First-principles data

Calculations on a Co(Ge) center in hexagonal germanium oxide (with the pure elements as reservoirs) with rev-vdW-DF2 with HSE06 band edges (remark: not checked against measurements) yield a formation energy with Fermi level in mid gap of 3.58 eV and a most stable charge with Fermi level in mid gap of 0.00 e.

With HSE, we obtain for an O vacancy with added H and OH near the interface of SiO2 on Si(001) (model 2) (0.8 Å into the Si from interface 1) (remark: one site in one model; one charge is only metastable; a lower structure may be missing; its rebonding leaves an atom further out short of a bond; this method missed its lab check) a transition level above valence band of Si (0/-1) of 3.22 eV, a transition level above valence band of Si (0/-2) of 2.28 eV and a transition level above valence band of Si (-1/-2) of 1.34 eV.

Calculations on the (v(O) + Hᵢ) complex in zircon (ZrSiO₄) (charge 0, spin 1/2, about Cs symmetry, nucleus: O with 1 Si at 1.63 Å and 2 Zr at 2.18 to 2.20 Å, 2.18 Å from the atom with the most spin) with r²SCAN on HSE06 geometries (remark: this charge is never the stable one; the sign means little, as η is near 1) yield a quadrupole coupling eQVzz/h of ¹⁷O of 2.67 MHz.

Calculations on the reaction CH2CH* → CH2C* + H* on Al-terminated NiAl(100) with r²SCAN+rVV10//rev-vdW-DF2 (remark: not checked against measurements) yield a reaction energy (each species adsorbed separately) of 0.21 eV.